Simulation summary

Compound, Space group, Case, Method, Remark, Electron affinity [eV]
Mg(NO3)2 (magnesium dinitrate), No. 205, "(1 1 1) face, top layer 3 O, then N3O3, from the bulk band edges", r²SCAN, -, 4.01
BaNi2S4, P21/m, "(001) surface, ending in Ba (out of BaS) over S (out of BaS) and S, from the bulk band edges", HSE, -, 1.69
(0001) La2TeS2 surface, No. 164, "top layer S, then La, from the bulk band edges", r2SCAN+rVV10, -, 3.75
NaNdO2, I41/amd, "(100) surface, ending in NaNdO2 over NaNdO2, from the bulk band edges", r²SCAN, 4f levels left out, 0.48
(1 1 0) ZnCdHg2S4 surface, No. 121, "top layer CdZnS2, then S, from the bulk band edges", HSE, -, 4.90
(0 1 0) C3H9AsN6O4 surface, No. 2, "top layer H, then N, from the bulk band edges", r2SCAN+rVV10, -, 1.51
Ba2NCl, R-3m, "(0001) surface, ending in half a plane of Cl over Ba, from the bulk band edges", HSE, -, 3.18
(1 0 -1) AlYBa2O5 surface, No. 14, "top layer half a plane of Ba, then Ba, O, O, YO2, Al2O2, YO2, O, O, Ba and 2 Ba, from the bulk band edges", HSE, -, -1.39
LaYV2O8, I-4m2, "(110) surface, ending in 2 O over YV, from the bulk band edges", HSE, -, 4.45
LaCoSeO6, P312, "(10-10) surface, ending in Co over 2 O, from the bulk band edges", HSE, -, 3.25
(1 1 0) ZnAg2GeTe4 surface, No. 82, "top layer AgGeTe2, then Te, from the bulk band edges", r2SCAN+rVV10, -, 4.45
(1 0 1) NaFe(SO4)F·2H2O surface, No. 11, "top layer 2 H, then 2 H, 2 O, O and NaS, from the bulk band edges", r2SCAN+U, -, 1.01